Computed values

At the r2SCAN + T-matrix level, W substituting for Si (W_Si) in 4H-carborundum (4H, Si(k) site, charge state +1, 1 unpaired electron) (remark: not checked against measurements; the defect's scattering is probably a little low; a charged defect's resonance can depend on the cell's size; leaves out scattering by the defect's spin or reorientation; rough, as its electronic state depends on the k-points) shows a lowest frequency of resonant phonon scattering, identified from phase shifts, sharp or broad of 3.1 THz.